compound & case & functional & remark & ΔE$_{uptake}$ of the ligand [eV] \\
\hline
SnF4(001) & reaction Sn(OCH3)2* + F* + Si(CH3)3(OCH3)(g) → Sn(OCH3)3* + SiF(CH3)3(g) at a top Sn atom (originally bonded to 6 F), 1.65 nm² cell & rev-vdW-DF2//r2SCAN+rVV10 & not checked against measurements & -0.41 \\
fluorinated ($\bar{1}$11) surface of monoclinic HfO$_{2}$ with 18.3 F atoms per nm² & reaction HfH3* + F* + H2(g) → HfH4* + HF(g) at a top Hf atom (originally bonded to 6 F; already out on the surface, 6.3 Å from its lattice site), rebuilt surface, 1.31 nm² simulation cell & ωB97M-V//r2SCAN+rVV10 & not checked against measurements; includes a rearrangement of the surface; the last uptake includes an O atom's return to its site; the surface has many rebuilt forms, and lower ones may exist; the surface is metastable, as it has a lower form & 1.97 \\
β-ZrF$_{4}$($\bar{1}$11) surface & reaction Zr(Me2amd)2* + F* + H(Me2amd)(g) → Zr(Me2amd)3* + HF(g) (Me2amd = N,N'-dimethylacetamidinate) at a top Zr atom (originally bonded to 6 F), 1.80 nm² surface cell & r2SCAN+rVV10 & not checked against measurements & 0.15 \\
6-fold site of α-AlF$_{3}$(01$\bar{1}$2) & reaction AlH* + F* + SiH4(g) → AlH2* + SiH3F(g) at a top Al atom (originally bonded to 6 F), 1.92 nm² surface cell & HSE06-D3(BJ)//r2SCAN+rVV10 & not checked against measurements & 1.08 \\